DFT results

Q: What does r2SCAN give for the (100) surface of CuIn (space group I4/m) (14.1 Å film)?
A: The density of states N(E) averaged over approximately E_F ± 0.2 eV is 0.373 states/eV per atom.

Task: estimate the HSE06 result for Ag4In2SbAsSe8 (space group #8).
Answer: ΔE_f -0.31 eV atom⁻¹

Q: What does r2SCAN give for substitutional Ni on the Li site (site 2 of 2) in wurtz-kesterite Li2CoSnS4 (1/8 substitution)?
A: The M_tot per cell is 13 Bohr magnetons and the largest atomic spin magnetic moment is 2.405 Bohr magnetons.

Q: What does LDA give for the (110) surface of ZrPtZn2 (space group F-43m) (6.7 Å film) (remark: doubtful: it includes the strain energy of another functional's geometry)?
A: The surface formation energy is 2.10 J/m2.